{"compound": "Al₅Co₃Er₂Ga₄", "space_group": "Cmcm", "method": "DFT-PBE", "E_f [eV/atom]": -0.53}